a single Ag adatom on monolayer 1T-ZrS2 by r2SCAN+rVV10 (remark: may depend on the cell and k-mesh) => nearest-neighbor S distance at the lowest-energy site 2.48 Å, adsorption height at the most stable site, measured from the clean surface's topmost atom 1.15 Å, q_Bader at the most stable adsorption site 0.50 e, Hirshfeld spin moment (absolute value) of the adsorbed atom at its global-minimum adsorption site 0.00 μ_B
gaseous CH2FCF3, name: 1,1,1,2-tetrafluoroethane by binary-encounter-Bethe (BEB) theory on G0W0 levels//ωB97X-D3(BJ) (remark: not checked against measurements) => total electron-impact ionization cross section at 200 eV 7.69 Å², total electron-impact ionization cross section at 500 eV 5.09 Å², total electron-impact ionization cross section at 1000 eV 3.24 Å²